At the PBEsol on r2SCAN+rVV10 geometries level, TiO2 in the rutile structure with 2 W in place of Ti and 1 vacant Ti site for every 8 formula units (lowest-energy configuration found, zero stress, space group C2/m, axes of the ideal rutile cell with a ≤ b) (remark: not checked against measurements; its symmetry isn't settled) shows an avg. O Born effective charge (BEC, aa component) of -2.87 e, an average Z*_bb(O) of -2.87 e and a mean oxygen Born dynamical charge along c of -3.03 e.
According to r2SCAN, H diffusion along the coincidence interface of Ru(0001) with Ti-terminated TiN(111) (commensurate 16:13 interface supercell, rotated 13.9°, TiN strained 0.3%/0.3%) (remark: this method missed its lab check; an idealized interface) has an energy difference between substitutional H and the most stable state of H there of 1.59 eV and an interstitial H energy relative to the most stable H site there of 0.00 eV.
According to HSE06-D3(BJ)//r2SCAN+rVV10, the reaction H2(g) + Cl* → H* + HCl(g) (exchange with a surface group; the two bonds swap partners) at a surface Si atom on strained Si(001)-2x1:Cl (−3.0% in-plane, negative for compression) (surface cell area 2.22 nm²) (remark: not checked against measurements) has an E_a (relative to the adsorbed state) of 2.15 eV, a relative energy of the transition state (zero = separated reactants) of 2.10 eV and a barrier for the back reaction of the adsorbed products of 1.57 eV.
According to PBEsol, perovskite SrHfO3 with 2 Ba for Sr in 8 formula units (one quasi-random cell, stress-free, space group P21/m, pseudocubic axes a ≤ b ≤ c, single domain at 0 K and fixed strain) (remark: not checked against measurements) has a differential permittivity along b averaged over fields from −1 to +1 MV/cm of 35.4, a ΔP_b from 0 to 1 MV/cm (E ∥ b) of 3.05 μC/cm² and an energy storage density at 1 MV/cm along b of 1.53 J/cm³.
At the r2SCAN+rVV10 level, one V atom on free-standing graphene with a Stone-Wales defect (where it lands, in a periodic sheet of 72 atoms) shows a φ on the metal-atom side of 3.73 eV.
According to CCSD(T)//ωB97X-D3(BJ), the gas-phase dissociation SnH(NH2) → Sn(NH2) + H (remark: not checked against measurements) has a D_0 of 2.70 eV.
According to optB88-vdW//rev-vdW-DF2, the reaction SiCH3* + H* → CH4* + Si* on Si-terminated IrSi(011) (axes b < a < c) (remark: the same calculation in rev-vdW-DF2 missed its lab check) has a ΔE‡ from the separately adsorbed reactants of 1.82 eV.
At the harmonic transition-state theory on optB88-vdW//rev-vdW-DF2 level, the dissociation of BHN(C(CH3)(NCH3))(CH3)* into Me-amd* and BH* on Rh(111) (Me-amd: N,N'-dimethylacetamidinate) (remark: the same calculation in rev-vdW-DF2 missed its lab check on barriers; only an estimate, as no saddle converged) shows a 200 °C forward rate constant, log10(k/s⁻¹) of 6.6, a 300 °C forward rate constant, log10(k/s⁻¹) of 8.0, a 400 °C forward rate constant, log10(k/s⁻¹) of 8.9 and a lg(k_rev/s⁻¹) at 300 °C, site-normalised, unit coverages of 8.6.
At the rev-vdW-DF2 level, dissociation of adsorbed SiH2F2 into SiH2F* and F* on Si-terminated TaSi2(10-12) (remark: this method missed its lab check) shows an activation energy from the adsorbed reactant of 0.58 eV and a saddle-point energy with respect to the gaseous reactant of -0.23 eV.
According to r2SCAN on HSE06 geometries, a Ga monovacancy (V(Ga)) in indium gallium zinc oxide (InGaZnO4) (P2/m) (Ga and Zn ordered in rows, charge -2, spin 1/2, about Cs symmetry, nucleus: Ga with 5 O at 1.81 to 2.15 Å, 2.15 Å from the atom with the most spin) (remark: this charge is never the stable one; a lower, rearranged state exists; the state is in doubt) has a ⁶⁹Ga quadrupolar coupling constant C_Q of -18.7 MHz and a Voronoi spin population of the atom of -0.007 electrons.
At the r2SCAN+rVV10 level, lone platinum adatom on suspended monolayer 1H-MoSe2 with one oxygen dopant replacing an Se atom of the upper face (remark: this method missed its lab check) shows an E_sheet + E_free atom − E_sheet+atom at the most stable site of 3.00 eV, an E_TS (through-sheet penetration, free atom = 0) of -0.73 eV, an E_f at the lowest-energy site (μ_Pt = bulk Pt) of 3.11 eV, an energy of the penetration transition state referenced to bulk Pt of 5.38 eV, a relative energy of the deepest site (zero: adatom on pristine sheet) of -0.02 eV and an E_TS for penetration vs. adatom on the pristine sheet of 2.25 eV.
At the r2SCAN+rVV10 level, surface-fluorinated MgO(111) with an initial bridging F density of 13.1 nm⁻² and 2 additional F in place of each of 6.6 O per nm² (surface unit cell of 0.92 nm²) (remark: a rebuilt layer, which a real surface needn't reach) shows a vacuum level shift relative to the unmodified surface, referenced to the electrostatic potential deep in the slab of 0.53 eV.
At the PBE0-D3(BJ)//ωB97X-D3(BJ) level, e + FeI → Fe+ + I- + e (ion-pair production, gas phase) (remark: not checked against measurements; a ground state's spin is unsure) shows a reaction threshold energy from thermochemistry at 0 K of 7.11 eV.
At the r2SCAN+rVV10 level, a vacuum-separated HfO2 (-111) slab containing 2 cation layers and constructed from the monoclinic structure (space group P21/c) (lattice relaxed parallel to the surface, original as-cut areas, both faces bare) (remark: not checked against measurements; the k-mesh can miss a band edge) shows an ionization energy averaged over both surfaces of 7.22 eV, a mean of the top- and bottom-surface EAs of 2.40 eV and a calculated band gap E_g (counting any surface states) of 4.82 eV.
At the CCSD(T)//ωB97X-D3(BJ) level, N2F4 → NF2 + NF2 (gas phase) (parent molecule: tetrafluorohydrazine) (remark: not checked against measurements) shows a D_0 of 0.85 eV.
At the LDA level, Hf/C co-doped Al0.75Sc0.25N (8.33% Hf on metal sites, 8.33% C on anion sites) constrained to the flat-layered hexagonal geometry (fully relaxed, single Al32Sc12Hf4C4N44 SQS) (remark: the same calculation in HSE06 missed its lab check) shows a calculated band gap E_g (counting any defect levels) of 1.03 eV.
According to HSE06 + one-dimensional multiphonon theory, Cu on Si's site in 4H-SiC (P63mc) (on the hexagonal site of Si, net spin 3 μB at charge 0 and 2 μB at charge -1) (remark: other routes probably dominate; such values missed their lab check badly, and real capture can be far faster) has a direct nonradiative multiphonon hole capture cross section at T = 300 K, initial charge state -1 of 1e-21 cm², a direct nonradiative multiphonon hole capture cross section at T = 150 K, initial charge state -1 of 1e-21 cm², a direct nonradiative multiphonon hole capture cross section at T = 450 K, initial charge state -1 of 1.7e-21 cm², a direct multiphonon hole capture coefficient at 300 K for the defect in charge state -1 of 9.2e-15 cm³/s and an apparent activation energy E_σ for hole capture at charge -1, from the cross-section near 300 K of 0.02 eV.
According to ωB97M-V/SMD//B3LYP-D4, the fourth transition state in the aqueous cleavage of the Ge-O bond of GeF3-OGe(OH)3 (a cluster model of GeO2) by H2O2 (keeping its O-O bond) (3 further explicit waters, etchant at 1 mol/L, associative path; at this point: H transfer) has a Wiberg index of the scissile Ge–O bond to the leaving group of 0.52, an IAO-derived charge of the germanium center of 1.79 e and a leaving-oxygen IAO charge of -0.86 e.
According to r2SCAN+rVV10, Hf0.5Zr0.5O2 in the tetragonal P42/nmc structure with Y replacing 12.5% of the cations, charge-balanced by vacancies on 3.12% of the O sites (ε_xx = ε_yy = 0% referred to the polar phase's (001) plane, this phase's own lowest-energy orientation, one SQS realization, Hf14Zr14Y4O62) (remark: not checked against measurements; the tetragonal cell is distorted, and is tetragonal only on average) has a smallest of the three pseudocubic lattice parameters of 5.079 Å, a second-longest pseudocubic lattice parameter of 5.113 Å and a max(a_pc, b_pc, c_pc) of 5.255 Å.
At the HSE06 on r2SCAN geometries level, an In atom (bonded to 5 O; 3.63 Å from the defect) at an O vacancy holding two H (charge 0; as two H on metals; the missing O was bonded to 1 In and 2 Ga; nearest metals Ga at 1.9 Å, Ga at 2.0 Å, In at 2.2 Å, In at 3.5 Å and Ga at 3.7 Å) in amorphous InGaO_x (In/Ga = 1/1) (remark: such values missed their lab check, which had only other elements; a learned potential made the glass) shows a quadrupole coupling constant C_Q of ¹¹⁵In of -193 MHz.
At the PBE0-D3(BJ)//ωB97X-D3(BJ) level, the dissociative attachment process e + MnO(OH) → O + Mn(OH)⁻ in the gas phase (remark: not checked against measurements) shows a reaction threshold energy from thermochemistry at 0 K of 3.26 eV.
At the r2SCAN on r2SCAN+rVV10 geometries level, a Ga atom (bonded to 3 C, and to O of the surface) of intact adsorbed GaMe3 on hydroxylated (0001) surface of α-Al2O3 with a bridging OH density of 15.3 nm⁻² (surface concentration Γ = 0.73 nm⁻²) shows an initial-state Bader charge of Ga (no core hole) of 1.35 e, a QTAIM charge of Ga in the presence of the core hole, including the hole's charge of 1.62 e and a screening electrons gained by the adsorbate with the core hole (Bader count, which overstates charge transfer) of 0.15.
According to LAK + Landauer transport, the fcc Ir(111)/Ti-terminated NaCl-type TiN(111) (7 atomic layers)/fcc Ir(111) stack (stack listed bottom to top, 16:13:16 surface unit cells, maximum strain 0.5%, twist between close-packed rows of successive crystals 14° then 14°, leads twinned) (remark: the same calculation in r2SCAN missed its lab check on sharp joins of pure metals; an idealized interface) has a specific resistance of 1.85 fΩ m², a ⟨R⟩, average electron reflection probability of 77.4 % and a Landauer conductance divided by cross-sectional area of 0.4182 ×10¹⁵ S/m².
According to r2SCAN+rVV10, MoO2Cl2 adsorbed on a full inhibitor layer of butylphosphonic acid (bound by BuPO3H2 + OH* → PC4H10O3* + H2O; 3.4 per nm²), less one molecule per cell, on amorphous SiO2 with 4.1 OH per nm² (1.45 nm² cell) (remark: one patch of a glass that a learned potential made; the slab has a lower form) has a nearest-neighbour distance from the molecule's O to surface H of 1.75 Å, a closest Mo···O contact, Mo of the molecule to O of an inhibitor of 2.05 Å, a z-position of the precursor Mo relative to the top heavy atom of the undisturbed layer of -3.8 Å and a Bader charge of the adsorbate of -0.15 e.